DFT results

- amorphous multicomponent oxide with In, Ga and Zn cations in a mole ratio of 2:1:1, O atom (bonded to 2 In and 1 Zn; to 3 In and 1 Zn without the defect; 3.37 Å from the defect) at an O vacancy (charge +2; the missing O was bonded to 1 In and 2 Ga; nearest metals Ga at 1.7 Å, Ga at 2.2 Å, In at 2.3 Å, Zn at 3.1 Å and In at 3.3 Å): HSE06 on r2SCAN geometries (remark: such values missed their lab check; a learned potential made the glass; includes a lasting rearrangement of the glass) ¹⁷O quadrupole coupling constant (C_Q) 3.39 MHz
- bare 2×2 adatom–rest-atom reconstructed (111) face of Si, Cl atom (bonded to Si of the surface) of reacted SiH2Cl2 (split into ClH2Si (on Si) and Cl (on Si)), areal coverage of 0.65 per square nanometer: PBEsol ΔSCF on r2SCAN+rVV10 geometries (remark: not checked against measurements; the real surface's full reconstruction is left out; other products may be lower) chemical shift ΔE<sub>b</sub> of the chlorine 2p3/2 binding energy relative to chlorine bonded to silicon in SiH<sub>2</sub>Cl<sub>2</sub> vapour -2.71 eV
- borophosphosilicate glass with a 3:2:14 molar ratio of boron to phosphorus to silicon (model composition Si<sub>28</sub>B<sub>6</sub>P<sub>4</sub>O<sub>75</sub>), reaction B-O + H2S → B-SH + H-O of one molecule with one B-O bond, at the bond with the lowest-energy activated complex found: PBE0-D3(BJ) on r2SCAN+rVV10 geometries (remark: barely checked against measurements; the glass is a bond-switching model; probably about 0.2 eV too low, to judge by coupled cluster on molecules; the attacked bond doesn't fully break; a higher saddle may lie on the way) activation energy relative to the molecule's lowest-energy state next to the bond 1.51 eV
- hydroxyl-covered monoclinic ZrO<sub>2</sub>(-111) with a bridging OH density of 4.5 × 10¹⁴ cm⁻², F atom (bonded to C; accepting an H bond from O; one of 3 alike) of intact adsorbed hexafluorobutadiene, areal coverage of 0.75 per square nanometer: r2SCAN on r2SCAN+rVV10 geometries ground-state QTAIM charge of F -0.68 e, highest minus lowest initial-state F 1s core-level shift (CLS) among like atoms 0.79 eV